First-principles data

At the DFT-PBEsol level, GaAl3N2As2 in Cm shows a computed band gap of 0.0 eV.

At the BEEF-vdW level, NiCo2 in Fd-3m shows a density of states within about 0.2 eV of the Fermi level of 1.466 states/eV per atom, a spin polarisation near the Fermi level of -80.35 %, a shear modulus (Hill average) of 72.66 GPa, a Young's modulus (Hill average) of 191.1 GPa, an elastic constant C11 of 249.9 GPa and an elastic constant C12 of 133.3 GPa.

According to HSE06+D3(BJ), Ta2WPtSe8 in P-6m2 (remark: doubtful: it includes the strain energy of another functional's geometry) has a formation energy of -0.6 eV/atom.

According to PET-MAD-S 1.6 (machine-learned potential), WPd2Au in R-3m has a formation energy of 0.0 eV/atom.

According to DFT-PBEsol, Rb2Pt3S4 in Fmmm ((001) plane strained biaxially by -2%) has a lowest optical phonon at the zone centre (negative if imaginary) of 55.70 cm⁻¹, a mean electronic relative permittivity of 6.441 and a long-wavelength refractive index (mean over directions) of 2.538.

At the evGW0@r²SCAN level, Ca3HfSnO7 in I4mm shows a computed smallest direct gap of 5.620 eV.

At the DFT (r2SCAN) level, monoclinic AlNbO4 in C2/m (+1.5% shear strain between [100] and [010]) (remark: doubtful) shows a hole mass (harmonic mean over directions) of 2.951 m_e.

According to AM05, Zr4TiIn5 in P4/mmm has a density of states within about 0.2 eV of the Fermi level of 0.733 states/eV per atom.

At the optPBE-vdW level, EuCu in P63/mmc shows a formation energy of -0.2 eV/atom.

According to hybrid DFT (HSE06), LiScPdNi in F-43m has a computed band gap of 0.0 eV.

According to DFT-PBEsol, InCuFe2S4 in I-42m (on the lattice of InCuFe2Se4) has a density of states within about 0.2 eV of the Fermi level of 1.016 states/eV per atom and a largest spin moment on one atom of 3.027 μB.

According to DFT-PBEsol, Gd2BiO2 in I4/mmm (under +3% shear between [001] and [100]) has a net magnetic moment of 2.8 μB/atom.

At the MACE-MPA-0 (machine-learned potential) level, La3Te2S2 in C2/m shows a bulk modulus of 37 GPa.

At the GFN1-xTB (tight binding) level, Rh7Al in Fm-3m (under biaxial strain of -2.25% in the (001) plane, other dimensions fixed) shows an energy relative to the unstrained cell of 18.46 meV/atom and a mean in-plane stress, positive in tension of -10.82 GPa.

At the r²SCAN+rVV10 level, monoclinic CBr4 in C2/c (remark: doubtful) shows a hole mass (harmonic mean over directions) of 5.302 m_e.

At the WC level, CdScSbS in R3m (same cell size and shape as CdInSbS) shows a computed band gap of 0.2 eV.